Calculated properties

Formula  Space group  Theory  Result
C2H7N4O5PZn  P2_1/c, monoclinic  r2SCAN+rVV10  in-plane electron mass 5.0 m_0; electron DOS effective mass 8.2 m_0; electron effective density of states (Nc) at 300 K 5.8e+20 cm^-3; energy separation between the two lowest conduction bands 0.00 eV; effective hole mass 33 m_0; in-plane mh* 26 m_0
ZnC4N4H2S6  Pbcn, orthorhombic  r2SCAN+rVV10  in-plane electron mass 2.2 m_0; electron DOS effective mass 2.2 m_0; electron effective density of states (Nc) at 300 K 8.1e+19 cm^-3; energy separation between the two lowest conduction bands 0.00 eV; effective hole mass 8.7 m_0; in-plane mh* 6.0 m_0
Cu2C4N2H3SCl  P-1, triclinic  r2SCAN+rVV10  in-plane electron mass 4.5 m_0; electron DOS effective mass 3.7 m_0; electron effective density of states (Nc) at 300 K 1.8e+20 cm^-3; energy separation between the two lowest conduction bands 0.11 eV; effective hole mass 5.7 m_0; in-plane mh* 4.2 m_0
Cl8PbPuTl2  P2/m, monoclinic  r2SCAN+rVV10  in-plane electron mass 34 m_0; electron DOS effective mass 9.3 m_0; electron effective density of states (Nc) at 300 K 7.2e+20 cm^-3; energy offset of the next same-spin conduction band 0.20 eV; spin splitting between the conduction band edges 1.09 eV; effective hole mass 1.8 m_0
Cl8In2PbU  P2/m, monoclinic  r2SCAN+rVV10  in-plane electron mass 12 m_0; electron DOS effective mass 8.6 m_0; electron effective density of states (Nc) at 300 K 6.3e+20 cm^-3; energy offset of the next same-spin conduction band 0.00 eV; spin splitting between the conduction band edges 0.83 eV; effective hole mass 3.7 m_0
CISr  C2/m, monoclinic  r2SCAN+rVV10  in-plane electron mass 0.76 m_0; electron DOS effective mass 1.9 m_0; electron effective density of states (Nc) at 300 K 6.8e+19 cm^-3; energy separation between the two lowest conduction bands 1.50 eV; effective hole mass 1.3 m_0; in-plane mh* 1.1 m_0
AgAu2PS4  I222, orthorhombic  r2SCAN+rVV10  in-plane electron mass 0.55 m_0; electron DOS effective mass 1.1 m_0; electron effective density of states (Nc) at 300 K 3e+19 cm^-3; energy separation between the two lowest conduction bands 0.84 eV; effective hole mass 0.48 m_0; in-plane mh* 0.43 m_0
BaBr6Pa  C2/m, monoclinic  r2SCAN+rVV10  in-plane electron mass 6.4 m_0; electron DOS effective mass 5.7 m_0; electron effective density of states (Nc) at 300 K 3.4e+20 cm^-3; energy offset of the next same-spin conduction band 0.00 eV; spin splitting between the conduction band edges 0.46 eV; DOS effective mass m*_DOS (holes) 21 m_0
BiBrPbS2  P2_1/m, monoclinic  r2SCAN+rVV10  in-plane electron mass 0.35 m_0; electron DOS effective mass 0.38 m_0; electron effective density of states (Nc) at 300 K 5.8e+18 cm^-3; energy separation between the two lowest conduction bands 1.22 eV; effective hole mass 0.93 m_0; in-plane mh* 0.72 m_0
Br2H2U  C2/m, monoclinic  r2SCAN+rVV10  in-plane electron mass 3.3 m_0; electron DOS effective mass 6.0 m_0; electron effective density of states (Nc) at 300 K 3.6e+20 cm^-3; energy offset of the next same-spin conduction band 0.14 eV; spin splitting between the conduction band edges 0.71 eV; effective hole mass 2.9 m_0
C5H8O5Zn  P2_1/c, monoclinic  r2SCAN+rVV10  in-plane electron mass 18 m_0; electron DOS effective mass 10 m_0; electron effective density of states (Nc) at 300 K 8.1e+20 cm^-3; energy separation between the two lowest conduction bands 0.00 eV; effective hole mass 11 m_0; in-plane mh* 10 m_0
Br6CuTc  C2/m, monoclinic  r2SCAN+rVV10  in-plane electron mass 9.8 m_0; electron DOS effective mass 9.7 m_0; electron effective density of states (Nc) at 300 K 7.6e+20 cm^-3; energy offset of the next same-spin conduction band 0.00 eV; effective hole mass 2.7 m_0; in-plane mh* 1.9 m_0
C6H10Cu4I4N8S2  P-1  r2SCAN+rVV10  in-plane electron mass 15 m_0; electron DOS effective mass 8.7 m_0; electron effective density of states (Nc) at 300 K 6.4e+20 cm^-3; energy separation between the two lowest conduction bands 0.17 eV; effective hole mass 6.3 m_0; in-plane mh* 4.3 m_0
KNpI6  C2/m  r2SCAN+rVV10  in-plane electron mass 12 m_0; electron DOS effective mass 3.9 m_0; electron effective density of states (Nc) at 300 K 1.9e+20 cm^-3; energy offset of the next same-spin conduction band 0.02 eV; effective hole mass 1.4 m_0; in-plane mh* 3.1 m_0
F12Sb2Sr  P-1, triclinic  r2SCAN+rVV10  in-plane electron mass 0.78 m_0; electron DOS effective mass 0.76 m_0; electron effective density of states (Nc) at 300 K 1.6e+19 cm^-3; energy separation between the two lowest conduction bands 0.97 eV; effective hole mass 19 m_0; in-plane mh* 14 m_0
ITeV  P2_1/m, monoclinic  r2SCAN+rVV10  in-plane electron mass 4.6 m_0; electron DOS effective mass 4.7 m_0; electron effective density of states (Nc) at 300 K 2.6e+20 cm^-3; energy offset of the next same-spin conduction band 0.00 eV; spin splitting between the conduction band edges 0.66 eV; effective hole mass 1.4 m_0
I2O18S5  C2/c, monoclinic  r2SCAN+rVV10  in-plane electron mass 1.7 m_0; electron DOS effective mass 2.5 m_0; electron effective density of states (Nc) at 300 K 9.8e+19 cm^-3; energy separation between the two lowest conduction bands 0.10 eV; effective hole mass 12 m_0; in-plane mh* 10 m_0
ScIBr2  C2/m  r2SCAN+rVV10  in-plane electron mass 1.7 m_0; electron DOS effective mass 1.9 m_0; electron effective density of states (Nc) at 300 K 6.6e+19 cm^-3; energy separation between the two lowest conduction bands 0.04 eV; effective hole mass 1.4 m_0; in-plane mh* 1.4 m_0
GeNO2  P2/m, monoclinic  r2SCAN+rVV10  in-plane electron mass 0.42 m_0; electron DOS effective mass 1.1 m_0; electron effective density of states (Nc) at 300 K 3e+19 cm^-3; energy separation between the two lowest conduction bands 1.75 eV; effective hole mass 3.3 m_0; in-plane mh* 2.3 m_0
C8H8Cu3I3N6S  P-1, triclinic  r2SCAN+rVV10  in-plane electron mass 3.5 m_0; electron DOS effective mass 5.4 m_0; electron effective density of states (Nc) at 300 K 3.2e+20 cm^-3; energy separation between the two lowest conduction bands 0.00 eV; effective hole mass 7.7 m_0; in-plane mh* 5.2 m_0
EuI4Mn  P2/m, monoclinic  r2SCAN+U+rVV10  in-plane electron mass 0.56 m_0; electron DOS effective mass 1.2 m_0; electron effective density of states (Nc) at 300 K 3.3e+19 cm^-3; energy offset of the next same-spin conduction band 0.25 eV; effective hole mass 15 m_0; in-plane mh* 9.9 m_0
At2CdO2Pb2  C2/m, monoclinic  r2SCAN+rVV10  in-plane electron mass 0.34 m_0; electron DOS effective mass 0.88 m_0; electron effective density of states (Nc) at 300 K 2.1e+19 cm^-3; energy separation between the two lowest conduction bands 0.47 eV; effective hole mass 0.63 m_0; in-plane mh* 0.48 m_0
C10H8MnN6O4S2  P-1, triclinic  r2SCAN+rVV10  in-plane electron mass 2.7 m_0; electron DOS effective mass 3.5 m_0; electron effective density of states (Nc) at 300 K 1.7e+20 cm^-3; energy offset of the next same-spin conduction band 0.12 eV; effective hole mass 20 m_0; in-plane mh* 17 m_0
Br2MoO2  Cc, monoclinic  r2SCAN+rVV10  in-plane electron mass 0.71 m_0; electron DOS effective mass 2.7 m_0; electron effective density of states (Nc) at 300 K 1.1e+20 cm^-3; energy separation between the two lowest conduction bands 0.09 eV; effective hole mass 1.5 m_0; in-plane mh* 1.4 m_0
Br2S2Zr  P-1, triclinic  r2SCAN+rVV10  in-plane electron mass 5.5 m_0; electron DOS effective mass 6.4 m_0; electron effective density of states (Nc) at 300 K 4.1e+20 cm^-3; energy separation between the two lowest conduction bands 0.86 eV; effective hole mass 2.0 m_0; in-plane mh* 2.4 m_0
Zn2(TeO3)Br2  Pccn  r2SCAN+rVV10  in-plane electron mass 6.4 m_0; electron DOS effective mass 8.2 m_0; electron effective density of states (Nc) at 300 K 5.9e+20 cm^-3; energy separation between the two lowest conduction bands 0.00 eV; effective hole mass 7.3 m_0; in-plane mh* 12 m_0
AsCsMgS3  P2_1/m, monoclinic  r2SCAN+rVV10  in-plane electron mass 0.34 m_0; electron DOS effective mass 2.1 m_0; electron effective density of states (Nc) at 300 K 7.7e+19 cm^-3; energy separation between the two lowest conduction bands 0.89 eV; effective hole mass 1.2 m_0; in-plane mh* 0.91 m_0
BeF12Sb2  P1, triclinic  r2SCAN+rVV10  in-plane electron mass 0.91 m_0; electron DOS effective mass 0.88 m_0; electron effective density of states (Nc) at 300 K 2.1e+19 cm^-3; energy separation between the two lowest conduction bands 0.90 eV; effective hole mass 19 m_0; in-plane mh* 13 m_0
C7H7LaN2O8  P-1  r2SCAN+rVV10  in-plane electron mass 9.3 m_0; electron DOS effective mass 7.0 m_0; electron effective density of states (Nc) at 300 K 4.7e+20 cm^-3; energy separation between the two lowest conduction bands 0.10 eV; effective hole mass 30 m_0; in-plane mh* 28 m_0
F8In2Mn3  C2/m, monoclinic  r2SCAN+U+rVV10  in-plane electron mass 0.83 m_0; electron DOS effective mass 2.1 m_0; electron effective density of states (Nc) at 300 K 7.9e+19 cm^-3; energy offset of the next same-spin conduction band 0.01 eV; effective hole mass 3.9 m_0; in-plane mh* 4.6 m_0
GeS4Sn  C2/m, monoclinic  r2SCAN+rVV10  in-plane electron mass 0.42 m_0; electron DOS effective mass 1.8 m_0; electron effective density of states (Nc) at 300 K 5.9e+19 cm^-3; energy separation between the two lowest conduction bands 0.25 eV; effective hole mass 0.86 m_0; in-plane mh* 0.64 m_0
S4SbV  C2/m, monoclinic  r2SCAN+rVV10  in-plane electron mass 0.76 m_0; electron DOS effective mass 2.6 m_0; electron effective density of states (Nc) at 300 K 1e+20 cm^-3; energy offset of the next same-spin conduction band 0.20 eV; effective hole mass 1.7 m_0; in-plane mh* 1.2 m_0